Calculated properties

reaction of HCl with Ge(OH)–OGeOH (model compound for GeO) that cleaves the Ge–O linkage in aqueous solution, explicit solvation by 3 extra waters, 1 molar etchant in preassociated form, associative channel by ωB97M-V/C-PCM//B3LYP-D4 (remark: this method missed its lab check) → ΔG(separated reactants → product complex) at 25 °C -37.1 kJ/mol
rutile titanium dioxide (space group P42/mnm), ruthenium dopant on a titanium site, charge +1, spin 3/2, about D2h symmetry, nucleus: O with 1 Ru at 1.93 Å and 2 Ti at 2.00 to 2.02 Å, 1.93 Å from the atom with the most spin, mean of 4 alike by DD-PBE0 on HSE06 geometries → isotropic ¹⁷O hyperfine constant A_iso -2.64 MHz, ¹⁷O anisotropic hfi parameter (A∥ − a)/2 4.89 MHz, ¹⁷O NQCC -3.34 MHz, Voronoi atomic spin population ρ 0.164 electrons
CuAu-I ordered In0.5Ga0.5As (space group P-4m2), vanadium interstitial migration, an ordered alloy, path: the lowest for long-range travel within one plane, charge +2 by PBEsol (remark: an unconfirmed saddle; not checked against measurements) → migration barrier 0.79 eV, migration volume (positive if pressure raises the barrier) 13.1 Å^3, rate of change of the diffusion barrier with equibiaxial tensile strain in the (001) plane -47 meV/%, lowest slope of migration energy versus tensile strain among orientations, uniaxial stress along [100] (tetragonal axes) -40 meV/%, max. dE_m/dε over orientations (uniaxial stress ∥ [100], tetragonal cell, tensile ε > 0) -3 meV/%
4H-silicon carbide (space group P63mc), complex formed by a vanadium dopant on a silicon site and a vacant carbon site, 4H polytype, charge +1, spin 1, on the hexagonal site of C and the hexagonal site of Si, about C3v symmetry, nucleus: C with 3 Si at 1.86 to 1.89 Å and 1 V at 2.01 Å, 2.01 Å from the atom with the most spin, mean of 3 alike by HSE06 → smallest-magnitude principal component of the carbon-13 HFC tensor -14.5 MHz, middle principal component of the carbon-13 HFC tensor (ordered by magnitude) -15.1 MHz, largest-magnitude principal value of the ¹³C hyperfine tensor -15.8 MHz, part of the ¹³C hyperfine constant a_iso due to core-electron spin polarization 2.88 MHz